DFT results

| crystal | space group | case | theory | result | measured |
|---|---|---|---|---|---|
| TiAsCl | P3m1 | +1% biaxial strain in the (0001) plane | PBE+D3(BJ) | a-axis lattice constant 3.492 Å; c 5.871 Å; crystal density 4.239 g/cm^3; mean nearest-neighbour distance 2.507 Å; d_min(Cl–first shell) 2.564 Å; maximum first-shell Cl–neighbour separation r_max 2.564 Å | - |
| MgSiO3 | C2/m | +2% biaxial strain in the (001) plane | DFT-PBEsol | a-axis lattice constant 10.90 Å; b-axis lattice constant 2.857 Å; c 6.251 Å; crystal density 3.555 g/cm^3; mean nearest-neighbour distance 1.779 Å; d_min(Si–first shell) 1.631 Å | unstrained MgSiO3 (high clinoenstatite (triclinic)): density 3.075 g/cm³ (298 K) |
| InGaAsSb | R3m | - | DFT-PBE | a-axis lattice constant 4.387 Å; c 21.48 Å; crystal density 5.305 g/cm^3; mean nearest-neighbour distance 2.590 Å | - |
| ordered Ta0.4Nb0.6N | C2/m | at 16 GPa | DFT-r2SCAN | a-axis lattice constant 10.28 Å; b-axis lattice constant 3.025 Å; c 7.544 Å; crystal density 11.47 g/cm^3; mean nearest-neighbour distance 2.128 Å; d_min(N–first shell) 2.055 Å | - |